Simulation summary

At the r2SCAN+rVV10 level, KSmSe2 (space group R-3m) shows a root mean square atomic displacement (K, ∥ c, 298 K) of 0.116 angstrom, a root-mean-square displacement of potassium perpendicular to the c axis at 298 K of 0.131 angstrom, a root mean square atomic displacement (Sm, ∥ c, 298 K) of 0.103 angstrom, a root-mean-square displacement of samarium perpendicular to the c axis at 298 K of 0.088 angstrom, a root mean square atomic displacement (Se, ∥ c, 298 K) of 0.098 angstrom and a root-mean-square displacement of selenium perpendicular to the c axis at 298 K of 0.096 angstrom.
At the DFT (r2SCAN) level, BaGeSr (space group Pnma) shows an rms displacement of Ge along the a axis at 298 K of 0.127 angstrom, an rms displacement of Ge along the b axis at 298 K of 0.124 angstrom and a root mean square atomic displacement (Ge, ∥ c, 298 K) of 0.122 angstrom.
At the DFT (r2SCAN) level, CaOSZn (space group P6$_3$mc) shows a root mean square atomic displacement (Ca, ∥ c, 298 K) of 0.114 angstrom, a root-mean-square displacement of calcium perpendicular to the c axis at 298 K of 0.085 angstrom, a root mean square atomic displacement (Zn, ∥ c, 298 K) of 0.090 angstrom, a root-mean-square displacement of zinc perpendicular to the c axis at 298 K of 0.101 angstrom, a root mean square atomic displacement (O, ∥ c, 298 K) of 0.089 angstrom and a root-mean-square displacement of oxygen perpendicular to the c axis at 298 K of 0.094 angstrom.
According to DFT (r2SCAN), Cu3SbS4 (space group Pmn21) has an rms displacement of S along the a axis at 298 K of 0.102 angstrom, an rms displacement of S along the b axis at 298 K of 0.101 angstrom and a root mean square atomic displacement (S, ∥ c, 298 K) of 0.096 angstrom.
At the r2SCAN+rVV10 level, I$_2$O$_7$Ti (space group Cmc2$_1$) shows an rms displacement of O along the a axis at 298 K of 0.113 angstrom, an rms displacement of O along the b axis at 298 K of 0.118 angstrom and a root mean square atomic displacement (O, ∥ c, 298 K) of 0.109 angstrom.
At the DFT (r2SCAN) level, Be$_2$La$_2$O$_5$ (space group C2/c) shows an rms displacement of O along the a axis at 298 K of 0.088 angstrom, an rms displacement of O along the b axis at 298 K of 0.087 angstrom and a root mean square atomic displacement (O, ∥ c, 298 K) of 0.090 angstrom.
According to DFT (r2SCAN), GaOSc$_3$ (space group Cmcm) has an rms displacement of O along the a axis at 298 K of 0.076 angstrom, an rms displacement of O along the b axis at 298 K of 0.077 angstrom and a root mean square atomic displacement (O, ∥ c, 298 K) of 0.072 angstrom.
According to DFT (r2SCAN), Ca$_8$ClP$_5$ (space group I$\bar{4}$) has a root mean square atomic displacement (Ca, ∥ c, 298 K) of 0.101 angstrom, a root-mean-square displacement of calcium perpendicular to the c axis at 298 K of 0.103 angstrom, a root mean square atomic displacement (P, ∥ c, 298 K) of 0.092 angstrom, a root-mean-square displacement of phosphorus perpendicular to the c axis at 298 K of 0.096 angstrom, a root mean square atomic displacement (Cl, ∥ c, 298 K) of 0.176 angstrom and a root-mean-square displacement of chlorine perpendicular to the c axis at 298 K of 0.118 angstrom.
According to DFT (r2SCAN), Ca$_3$O$_7$Sn$_2$ (space group Cmc2$_1$) has an rms displacement of O along the a axis at 298 K of 0.084 angstrom, an rms displacement of O along the b axis at 298 K of 0.084 angstrom and a root mean square atomic displacement (O, ∥ c, 298 K) of 0.084 angstrom.
According to r2SCAN+rVV10, o-P$_2$Si (space group Pbam) has an rms displacement of Si along the a axis at 298 K of 0.099 angstrom, an rms displacement of Si along the b axis at 298 K of 0.112 angstrom, a root mean square atomic displacement (Si, ∥ c, 298 K) of 0.081 angstrom, an rms displacement of P along the a axis at 298 K of 0.104 angstrom, an rms displacement of P along the b axis at 298 K of 0.111 angstrom and a root mean square atomic displacement (P, ∥ c, 298 K) of 0.087 angstrom.
According to DFT (r2SCAN), RbAg3S2 (space group C2/m) has an rms displacement of Rb along the a axis at 298 K of 0.166 angstrom, an rms displacement of Rb along the b axis at 298 K of 0.157 angstrom, a root mean square atomic displacement (Rb, ∥ c, 298 K) of 0.161 angstrom, an rms displacement of Ag along the a axis at 298 K of 0.168 angstrom, an rms displacement of Ag along the b axis at 298 K of 0.164 angstrom and a root mean square atomic displacement (Ag, ∥ c, 298 K) of 0.174 angstrom.
At the DFT (r2SCAN) level, O$_8$SmTlW$_2$ (space group C2/c) shows an rms displacement of W along the a axis at 298 K of 0.068 angstrom, an rms displacement of W along the b axis at 298 K of 0.065 angstrom, a root mean square atomic displacement (W, ∥ c, 298 K) of 0.067 angstrom, an rms displacement of O along the a axis at 298 K of 0.093 angstrom, an rms displacement of O along the b axis at 298 K of 0.090 angstrom and a root mean square atomic displacement (O, ∥ c, 298 K) of 0.091 angstrom.
According to DFT (r2SCAN), BiInS$_4$Zn (space group Imma) has an rms displacement of Bi along the a axis at 298 K of 0.102 angstrom, an rms displacement of Bi along the b axis at 298 K of 0.124 angstrom, a root mean square atomic displacement (Bi, ∥ c, 298 K) of 0.112 angstrom, an rms displacement of Zn along the a axis at 298 K of 0.122 angstrom, an rms displacement of Zn along the b axis at 298 K of 0.107 angstrom and a root mean square atomic displacement (Zn, ∥ c, 298 K) of 0.112 angstrom.
According to DFT (r2SCAN), AsCa$_2$PZn (space group Cmc2$_1$) has an rms displacement of Ca along the a axis at 298 K of 0.093 angstrom, an rms displacement of Ca along the b axis at 298 K of 0.102 angstrom, a root mean square atomic displacement (Ca, ∥ c, 298 K) of 0.104 angstrom, an rms displacement of Zn along the a axis at 298 K of 0.088 angstrom, an rms displacement of Zn along the b axis at 298 K of 0.104 angstrom and a root mean square atomic displacement (Zn, ∥ c, 298 K) of 0.112 angstrom.
According to DFT (r2SCAN), Ho$_2$O$_4$SeSi (space group Pbcm) has an rms displacement of Ho along the a axis at 298 K of 0.069 angstrom, an rms displacement of Ho along the b axis at 298 K of 0.067 angstrom, a root mean square atomic displacement (Ho, ∥ c, 298 K) of 0.080 angstrom, an rms displacement of Si along the a axis at 298 K of 0.056 angstrom, an rms displacement of Si along the b axis at 298 K of 0.061 angstrom and a root mean square atomic displacement (Si, ∥ c, 298 K) of 0.060 angstrom.
At the DFT (r2SCAN) level, Sc3GeS2 (space group Immm) shows an rms displacement of S along the a axis at 298 K of 0.075 angstrom, an rms displacement of S along the b axis at 298 K of 0.074 angstrom and a root mean square atomic displacement (S, ∥ c, 298 K) of 0.074 angstrom.